Calculated properties

GaAlB2As4 (space group Amm2), indium dopant on an aluminum site (In_Al), site fraction 1/4; PBEsol; energy of substitution: 1.01 eV
calcite lutetium orthoborate; HSE06; calculated band-gap energy: 7.01 eV
hexagonal mercury oxide, phosphorus dopant on an oxygen site (P_O), site fraction 1/12; rVV10; net spin magnetisation per cell: 1 μB; largest single-site spin moment (m_max): 0.337 μB
Mg4La2PtCu (space group Amm2), zinc dopant on a copper site (Zn_Cu), site fraction 1/4; r2SCAN; energy of substitution: -0.13 eV
HfFe6Ga6 (space group Immm); AM05; near-Fermi-level density of states (DOS, window half-width ≈ 0.4 eV): 0.635 states/eV per atom; spin polarisation near the Fermi level: -27.99 %; largest single-site spin moment (m_max): 1.869 μB
CsK2InCl6 (space group R3), barium dopant on a potassium site (Ba_K) (site 2 of 2), site fraction 1/6; HSE06; calculated widest gap in the density of states around EF: 2.920 eV; calculated energy gap between occupied and unoccupied states: 1.258 eV; net spin magnetisation per cell: 1 μB; largest single-site spin moment (m_max): 0.372 μB
PdF5 (space group C2/c), neutral fluorine monovacancy (V_F) (site 2 of 3), 36-atom simulation cell, Pd-rich chemical potentials; HSE06+D3(BJ) (remark: doubtful: it includes the strain energy of another functional's geometry); formation enthalpy: -0.67 eV
AlSCl (space group C2/m); DD-r2SCANH; calculated widest gap in the density of states around EF: 6.181 eV; calculated energy gap between occupied and unoccupied states: 6.181 eV
NaCrSe2 (space group R3m), (11-20) surface plane, film 7.4 angstroms in thickness; HSE03; largest single-site spin moment (m_max): 3.250 μB
Ca2HFBr2 (space group P-4m2); HSE06+D3(BJ); shear modulus (VRH average): 22.95 GPa; polycrystalline Young's modulus (Hill): 56.07 GPa; elastic stiffness coefficient c11: 99.43 GPa; elastic stiffness coefficient c12: 22.93 GPa; elastic stiffness coefficient c13: 27.45 GPa; elastic stiffness coefficient c33: 25.18 GPa
A15 trimolybdenum silicide (space group Pm-3n), chromium dopant on a silicon site (Cr_Si), site fraction 1/8; r2SCAN; lattice parameter a: 4.893 angstrom; ⟨dNN⟩ (dopant site, 12-fold coordination): 2.752 angstrom; volumetric strain based on volume per atom: 0.525 %
Sc2ZrNiAu2Al3, (010)-cut slab, t_film ≈ 12 Å, surface ∥ parent {10-10}_hex, Cu replacing the outermost Au; PBEsol; ⟨dNN⟩: 2.591 angstrom; thickness t measured between outermost atomic centres: 10.76 angstrom; distance from a substituted site to the nearest host atom in the film: 2.626 angstrom
Sc6Te3S2 (space group C2); PET-OMat-S (machine-learned potential); bulk elastic modulus: 56 GPa
SnGe2SeTe2 (space group Cm), (010) surface plane, film 4.2 angstroms in thickness; PET-OMat-S (machine-learned potential); γ_surf: 0.17 J/m²
half-Heusler TiPtGe; LDA; shear modulus (VRH average): 65.62 GPa; polycrystalline Young's modulus (Hill): 175.3 GPa; elastic stiffness coefficient c11: 235.4 GPa; elastic stiffness coefficient c12: 149.4 GPa; elastic stiffness coefficient c44: 87.08 GPa; Poisson's ratio from the Hill-averaged bulk and shear moduli: 0.336
FeCoAs (space group P-62m), nickel dopant on an iron site (Ni_Fe), site fraction 1/9; PBEsol+DMFT; largest long-lived d-shell local moment in the paramagnetic state: 1.678 μB; largest unscreened (instantaneous) d-shell local moment: 2.237 μB
WCr2 (space group P63/mmc), (10-10) surface, 8.2 Å film; HISS; calculated band-gap energy: 0.00 eV
Sr3CaHf4O12 (space group Pm), Lu substituting for Hf (site 2 of 2), 1 in 8; r2SCAN; net spin magnetisation per cell: 0.965 μB; largest single-site spin moment (m_max): 0.121 μB
Hg3Zn3SeTe5 (space group Pm), gold dopant on a mercury site (Au_Hg) (site 3 of 3), site fraction 1/6; PBEsol; energy of substitution: 0.62 eV
Sc3Ga2N5 (space group Immm), (010) surface plane, film 4.4 angstroms in thickness; PBEsol; ionisation energy: 4.14 eV
Ti2Pd2Ni2InAl (space group P-4m2), neutral Ni-on-In antisite, 32-atom cell; HISS (remark: doubtful: the average over energy may be far from the value at the Fermi level itself, and can even change the other way); near-Fermi-level density of states (DOS, window half-width ≈ 0.4 eV): 0.454 states/eV per atom
Mg2Mo3O8 (space group P63mc), Sr substituting for Mo, 1 in 6; DD-r2SCANH (remark: doubtful: the cells may differ in a second way, such as a distortion that only some of them made, so their differences needn't come from the stated change); calculated widest gap in the density of states around EF: 1.441 eV; calculated energy gap between occupied and unoccupied states: 1.441 eV
YSc2N3 (space group Cmcm), C substituting for N (next to 4 Sc and 1 Y), 1 in 18; rev-vdW-DF2 (remark: doubtful: it includes the strain energy of another functional's geometry); energy of substitution: 4.34 eV
YPd3Au4 (space group I4/mmm), (100) surface plane, film 6.1 angstroms in thickness; MACE-MPA-0 (machine-learned potential); γ_surf: 1.09 J/m²
MnGaGe (space group P4/nmm), arsenic dopant on a gallium site (As_Ga), site fraction 1/8; PBEsol+DMFT; largest long-lived d-shell local moment in the paramagnetic state: 1.626 μB; largest unscreened (instantaneous) d-shell local moment: 2.417 μB
Sr4Au4BiSb (space group P4/m); LDA; E_form: -0.79 eV atom⁻¹
MgFe6Ge6 (space group P6/mmm); PBEsol+DMFT; largest long-lived d-shell local moment in the paramagnetic state: 1.024 μB; largest unscreened (instantaneous) d-shell local moment: 1.925 μB; quasiparticle mass renormalisation: 2.556
Ba2Zn3Ga4Sn (space group P-4m2), neutral Ga vacancy (site 1 of 3), 30-atom cell; r2SCAN; mean outward relaxation of the nearest neighbours around the defect: 0.061 angstrom; maximum host-atom displacement: 0.252 angstrom
Cu2ZnGeTe3Se (space group Cm); AM05; calculated band-gap energy: 0.00 eV
Rb2CuF5 (space group P4/mmm); PBEsol+DMFT; largest long-lived d-shell local moment in the paramagnetic state: 1.788 μB; largest unscreened (instantaneous) d-shell local moment: 1.837 μB
TaPdNiTe3, atomically thin sheet; HSE06; vacuum work function: 4.81 eV
Hf2CrB6 (space group P-31m), tantalum dopant on a hafnium site (Ta_Hf), site fraction 1/6; SevenNet-0 (machine-learned potential); energy of substitution: 0.79 eV